| compound | case | method | mean distance to the nearest neighbour [Å] | mean distance from the Li site to its 8 nearest neighbours [Å] |
|---|---|---|---|---|
| B2 AuLi | constrained to the AuZn lattice | PBEsol | 2.714 | 2.714 |